formula; space group; case; functional; remark; result
L12 Au₃Cu; -; -; PBEsol+SOC; -; electronic DOS in a window of about ±0.4 eV centered on the Fermi energy 0.286 states/eV per atom
tetragonal palladium(IV) fluoride; I4₁md; Au substitutional on Pd (Au_Pd), sublattice concentration 1/8; PET-OMat-S (machine-learned potential); -; substitutional energy 1.71 eV
tetragonal ordered Ga₀.₂₅Al₀.₇₅N; P4̄m2; neutral Al vacancy defect (Vac_Al) (site 2 of 2), 32-atom cell, chemical potentials of the pure elements; DFT (LDA); doubtful: it includes the strain energy of another functional's geometry; formation energy E_f 8.83 eV
orthorhombic CsMg₃CdAs₃; Pmm2; neutral Cd vacancy defect (Vac_Cd), 32-atom cell, chemical potentials of the pure elements; DFT-PBEsol; -; formation energy E_f 2.10 eV
tetragonal Ga₂SiS(1 1 0); I4̄2d; film thickness 5.9 Å; DFT-r2SCAN; -; surface energy 0.82 J m-2
CaYPd4Al2; P-6m2; -; DFT-r2SCAN; -; "a-axis lattice constant 4.332 angstrom; cell length c 9.389 angstrom; crystallographic density D_x 6.623 g/cm^3; average nearest-neighbor distance ⟨d_NN⟩ 2.691 angstrom; shortest interatomic distance 2.583 angstrom"
tetragonal La₄HfAs₅(1 0 0); I4; film thickness 9.4 Å; DFT-r2SCAN; -; WF 3.07 eV
tetragonal Fe₉Se₄S₄; I4/mmm; -; SOGGA; doubtful; net spin moment 0.53 μB per atom
tetragonal MgHfZrAg(1 1 0); P4mm; film thickness 8.9 Å; DFT-PBEsol; -; electronic DOS in a window of about ±0.2 eV centered on the Fermi energy 0.914 states/eV per atom
Ca3LaZn8; P3; neutral Ca vacancy (next to 1 Ca, 3 La and 12 Zn), 36-atom cell; DFT-r2SCAN; -; electronic DOS in a window of about ±0.4 eV centered on the Fermi energy 0.466 states/eV per atom
Sc5Si3; P63/mcm; Y substituting for Sc (15-fold site), 1 in 30; DFT-r2SCAN; -; "a-axis lattice constant 7.907 angstrom; cell length c 5.848 angstrom; mean distance between the dopant and its 15 nearest neighbours 3.292 angstrom; atomic volume change ΔΩ/Ω_0 0.813 %"
Ruddlesden-Popper Ba₂ZrO₄; -; Zn substitutional on Zr (Zn_Zr), sublattice concentration 1/5; DFT-r2SCAN; -; "a-axis lattice constant 4.167 angstrom; cell length c 13.45 angstrom; mean distance between the dopant and its 6 nearest neighbours 2.090 angstrom; atomic volume change ΔΩ/Ω_0 -1.565 %"
trigonal Ta₃W₃C₂N₄; P3m1; -; PET-OMAD-S (machine-learned potential); -; "shear modulus (VRH average) 208.8 GPa; modulus of elasticity (Hill average) 521.7 GPa; single-crystal elastic constant C11 593.6 GPa; single-crystal elastic constant C12 201.4 GPa; single-crystal elastic constant C13 199.1 GPa; single-crystal elastic constant C33 746.0 GPa"
trigonal Co₃Ni₃Cu₄; P3m1; Zn substitutional on Ni (Zn_Ni) (next to 6 Co and 6 Ni), x_Zn = 11.1%; r2SCAN+rVV10; -; "electronic DOS in a window of about ±0.4 eV centered on the Fermi energy 0.700 states/eV per atom; spin polarization near the Fermi level -52.01 %; total spin magnetic moment of the cell 20.15 μ_B; largest on-site spin moment 1.974 μ_B"
Ni4AgIn; F-43m; Co substituting for Ni, 1 in 16; DFT-PBEsol; doubtful; atomic volume change ΔΩ/Ω_0 0.046 %
YScNb2Ge2; P4mm; -; DFT-PBEsol; -; electronic DOS in a window of about ±0.4 eV centered on the Fermi energy 0.808 states/eV per atom